formula, case, method, remark, result
Si₀.₈₆P₀.₁₄O₂.₀₇ glass, -, r2SCAN+rVV10, a learned potential made the glass; the cells have voids; this method failed its lab check; its conductivities tend to be low, vibrational thermal conductivity at 100 K in the Allen–Feldman model 0.420 W m-1 K-1; vibrational thermal conductivity at 150 K in the Allen–Feldman model 0.586 W m-1 K-1; vibrational thermal conductivity at 200 K in the Allen–Feldman model 0.702 W m-1 K-1; vibrational thermal conductivity at 250 K in the Allen–Feldman model 0.788 W m-1 K-1; vibrational thermal conductivity at 400 K in the Allen–Feldman model 0.942 W m-1 K-1; vibrational thermal conductivity at 500 K in the Allen–Feldman model 0.999 W m-1 K-1
Se₀.₈₅Ge₀.₁₅ glass, -, r2SCAN+rVV10, a learned potential made the glass; this method failed its lab check; its conductivities tend to be low, vibrational thermal conductivity at 600 K in the Allen–Feldman model 0.133 W m-1 K-1
"non-crystalline Ta-C (30 at.% C, balance Ta)", -, DFT-r2SCAN, a learned potential made the glass, ρKG(300 K) 192 uOhm cm
"aluminum yttrium silicon oxynitride glass (Y/(Al+Y+Si) = 0.24, Si/(Al+Y+Si) = 0.21, N/(N+O) = 0.44)", -, DFT-r2SCAN, a learned potential made the glass, low-frequency dielectric constant 11.548
amorphous Ta66Ti25La9 oxide, -, r2SCAN+rVV10, a learned potential made the glass, mass per unit volume 6.827 g cm⁻³; Young modulus 91.763 GPa; mean coordination of the cations 5.841; mean bond length 2.017 Å; E_form -3.161 eV atom⁻¹
"Se-Sb glass (10 at.% Sb, balance Se)", -, r2SCAN+rVV10, a learned potential made the glass, volumetric mass density 4.44 g cm⁻³
"O-Hf-Si glass (16.7 at.% Hf and 16.7 at.% Si, balance O)", Cl_{O}, DFT-HSE06, this method missed its lab check; a learned potential made the glass; only 2 of 6 sites gave a value, "standard deviation of the vertical 0 → -1 trap level above the valence band edge, taken over sites 0.21 eV"
amorphous Ga72Zr28 oxide, -, DFT-r2SCAN, a learned potential made the glass, low-frequency dielectric constant 14.157